- KCaCO3F (P-6m2), neutral K vacancy, 28-atom cell, from the pure elements: PBEsol (remark: doubtful: it includes the strain energy of another functional's geometry) formation enthalpy 4.50 eV
- tetragonal Ga<sub>2</sub>AlP<sub>3</sub>(100) surface (I-4m2, #119), 3.9 Å slab: PBE calculated minimum direct energy gap 2.119 eV
- RuRh (C2/m), (001) surface, 16.5 Å film: PBEsol electronic DOS in a window of about ±0.2 eV centered on the Fermi energy 1.237 states/eV per atom
- zinc-blende CdTe (F-43m), (110) surface, 4.7 Å film: PET-OMAD-S (machine-learned potential) E<sub>surf</sub> 0.22 J/m2
- orthorhombic cobalt monoboride(001) surface (Pnma, #62), 3.9 Å slab: PBEsol E<sub>surf</sub> 3.49 J/m2
- monoclinic ordered Sn<sub>0.5</sub>Ge<sub>1.5</sub>SiN<sub>4</sub> (Pm, #6), substitutional Ga on the Ge site (Ga<sub>Ge</sub>) (site 2 of 3), site fraction 1/6: PBE (remark: doubtful: the moment doesn't fit the electron count, so bands are partly filled on this k-mesh) total spin magnetic moment of the cell 0.665 μ_B, maximum site-projected spin moment 0.139 μ_B
- AlB2-type molybdenum diboride(11-20) surface, 7.6 Å slab: r²SCAN+rVV10 (remark: doubtful: it includes the strain energy of another functional's geometry) E<sub>surf</sub> 2.60 J/m2
- monoclinic Ru<sub>3</sub>Co<sub>4</sub>(100) surface (C2/m, #12), 12.4 Å slab: LDA calculated energy gap 0.00 eV
- NbMoS<sub>4</sub>, substitutional Bi on the Mo site (Bi<sub>Mo</sub>) in a sheet, with 16.7% bismuth and -1% equibiaxial strain in the sheet plane: PBE z<sub>max</sub> − z<sub>min</sub> of the atomic positions 3.290 Å, average nearest-neighbor distance at the 6-coordinate dopant site 2.694 Å, per-atom area change ΔA/A<sub>0</sub> 0.000 %
- trigonal ordered PtSeTe<sub>0.75</sub>S<sub>0.25</sub> (P3m1, #156): vdW-DF2 (remark: doubtful: it includes the strain energy of another functional's geometry) formation energy referenced to the P3m1 phases of PtSeTe and PtSeS 2.880 meV atom⁻¹
- CdGeP2 (R3m), In substituting for Ge, 1 in 7: rev-vdW-DF2 (remark: doubtful: it includes the strain energy of another functional's geometry) substitutional energy -0.57 eV
- Hf2TiS6, sheet: PBEsol VBM depth below vacuum 6.12 eV